First-principles data

Ti2TaS5 (P3m1) by r²SCAN+rVV10 (remark: the magnetic order is undecided) → maximum magnetic moment on an individual atom 0.61 μB, magnetization 0.02 T, spin polarization ratio at the Fermi energy (absolute value) 15 %, energy gain of the FM state over the most stable alternative spin configuration -5 meV per magnetic atom
iron germanide (FeGe) (Cmcm, orthorhombic) by r2SCAN meta-GGA → density 7.12 g/cm^3, energy above the convex hull of competing phases 170 meV/atom, E$_{coh}$ per atom 4.15 eV per atom, total DOS at the Fermi energy 0.57 per eV per atom
Cs2AuSn (I-42m) by r2SCAN meta-GGA → heat of formation -0.34 eV per atom
HoGaBr$_{6}$ (P$\bar{1}$, triclinic) by r²SCAN+rVV10 → density 4.58 g/cm^3, energy above the convex hull of competing phases 24 meV/atom
MgInZrN$_{3}$ (R3m, rhombohedral) by r2SCAN meta-GGA → heat of formation -0.99 eV per atom
W$_{5}$AuBi (P2/m, monoclinic) by r2SCAN meta-GGA → calculated energy gap 0.00 eV
Sr$_{3}$BiO$_{5}$ (P2$_{1}$/c, monoclinic) by r2SCAN meta-GGA → density 6.06 g/cm^3, energy above the convex hull of competing phases 9 meV/atom, E$_{coh}$ per atom 4.87 eV per atom
MnTaN (P4/nmm, tetragonal), double counting: following, bands: r2scan, kelvin: 600 by r²SCAN+DMFT at 600 K, paramagnetic → paramagnetic DMFT band gap 0.0 eV, DMFT persistent local moment 0.90 μB, instantaneous on-site magnetic moment m$_{inst}$ (DMFT) 2.01 μB
Cu7ZnO6 (C2/m) by r²SCAN+U → calculated direct gap E$_{g}$^dir 1.30 eV
CuMoTe$_{2}$S$_{6}$ (P1, triclinic) by r²SCAN+rVV10 → heat of formation -0.31 eV per atom
Sr$_{3}$Y$_{2}$Sb$_{4}$ (I$\bar{4}$, tetragonal) by r2SCAN meta-GGA → density 5.04 g/cm^3, energy above the convex hull of competing phases 101 meV/atom, E$_{coh}$ per atom 3.87 eV per atom
Sc2Be3SiC4 (P-3m1) by r2SCAN meta-GGA → incompressibility 200 GPa
TlMg$_{2}$OsO$_{6}$ (R3, rhombohedral) by HSE06 hybrid DFT → volume per atom 11.2 Å^3/atom
Sc$_{2}$VTe$_{5}$ (C2/m, monoclinic) by r²SCAN+rVV10 → density 5.65 g/cm^3, energy above the convex hull of competing phases 102 meV/atom, E$_{coh}$ per atom 4.24 eV per atom, total DOS at the Fermi energy 0.36 per eV per atom
niobium oxyphosphate (NbO(PO$_{4}$)) (Pnma, orthorhombic) by r2SCAN meta-GGA → heat of formation -2.68 eV per atom
LiCdBi (Pnma, orthorhombic), (010) facet by r²SCAN+rVV10 → surface energy per unit area 0.51 J/m2
CsK$_{2}$CuGe$_{4}$ (Pnma, orthorhombic), (101) facet by r2SCAN meta-GGA → surface energy per unit area 0.35 J/m2
B1 lithium bromide by r2SCAN meta-GGA → G-modulus 19 GPa, elastic modulus (E) 45 GPa; vs measured: shear modulus = 15.06 GPa (rock salt, 295 K, Hill average of single-crystal elastic constants, ultrasonic pulse), Young's modulus = 37.67 GPa (NaCl structure, polycrystal, 298 K, Voigt-Reuss-Hill average of single-crystal constants, from single-crystal elastic constants)
AgIn$_{2}$AsTe$_{2}$ (I$\bar{4}$m2, tetragonal) by r²SCAN+rVV10 → magnetization M 0.00 Bohr magnetons per atom
Li$_{2}$MgTc$_{2}$O$_{6}$ (P2$_{1}$, monoclinic) by r2SCAN meta-GGA → G-modulus 52 GPa, elastic modulus (E) 133 GPa
MnAl(AsO$_{4}$)$_{2}$ (C2, monoclinic) by HSE06 hybrid DFT → calculated energy gap 3.70 eV
MgB$_{2}$C$_{2}$ (Cmce, orthorhombic) by HSE06 hybrid DFT → calculated direct gap E$_{g}$^dir 2.02 eV
Co$_{7}$Rh (Fm$\bar{3}$m, cubic) by r2SCAN meta-GGA → maximum magnetic moment on an individual atom 2.03 μB, magnetization 1.81 T, spin polarization ratio at the Fermi energy (absolute value) 58 %, energy gain of the FM state over the most stable alternative spin configuration 153 meV per magnetic atom
Ti$_{2}$MoN$_{4}$ (Cm, monoclinic) by r2SCAN meta-GGA → volume per atom 10.1 Å^3/atom
ZnScGaZrN4 (R3m) by AFQMC on cohesion (against r²SCAN) → ΔE$_{coh}$ (AFQMC − DFT) 0.06 eV per atom
FeSi-type cobalt monosilicide, (210) facet, NSP calculation by DFT (PBEsol) → work function 4.93 eV; vs measured: CoSi (P213): work function = 4.87 eV (polycrystal)
CuSi$_{2}$O$_{5}$ (P2/m, monoclinic) by r²SCAN+U+rVV10 → density 3.63 g/cm^3, energy above the convex hull of competing phases 61 meV/atom
YNiNbO$_{5}$ (P1, triclinic) by r²SCAN+U → maximum magnetic moment on an individual atom 1.65 μB, magnetization 0.00 T, energy gain of the FM state over the most stable alternative spin configuration -46 meV per magnetic atom
Mg$_{2}$Sc$_{2}$Se$_{5}$ (P$\bar{3}$m1, trigonal) by r²SCAN+rVV10 → calculated energy gap 1.55 eV
CaCu$_{2}$O$_{3}$ (Pmmn, orthorhombic) by r2SCAN meta-GGA → density 4.89 g/cm^3, E$_{coh}$ per atom 4.63 eV per atom
CuZnCoFeS4 (P2) by r²SCAN+rVV10 → volume per atom 18.1 Å^3/atom
CaVO$_{2}$ (R$\bar{3}$m, rhombohedral) by r²SCANh → volume per atom 11.5 Å^3/atom